First-principles data

We ran rev-vdW-DF2 on the band of the antisymmetric Si-O stretch of O bonded to two Si (mixed with the rock of CH3 bonded to N; one mode per cell) at the reacting site after the step O-H* + SiMe3(NMe2) → O-SiMe2(NMe2)* + CH4 on a-SiO2 (4.1 OH/nm²) (cell covering 1.5 square nanometres) (remark: not checked against measurements; one small patch, and a learned potential made the glass; the product may have lower forms) and found that its infrared intensity (per cell, field normal to the surface) is 240 km/mol.